Crystal  Symmetry  System  Theory  Result
LaPdSn2  Cmcm  (100) surface, 11.2 Å film  DFT-r2SCAN  average nearest-neighbour interatomic distance 2.803 angstrom; z_max − z_min of the slab's atomic positions 9.573 angstrom; minimum nearest-neighbour distance 2.580 angstrom
FeB-type ZrGe  -  -  PET-OMat-S (machine-learned potential)  V/N 19.1 Å³/atom
monoclinic As2Se3  P2_1/c  I_Se (site 2 of 3), 1 in 24  rVV10  energy of substitution 0.22 eV
Ca2IrCuN  P4/mmm  neutral N vacancy, 30-atom cell  DFT-r2SCAN  electronic DOS in a window of about ±0.4 eV centered on the Fermi energy 0.357 states/eV per atom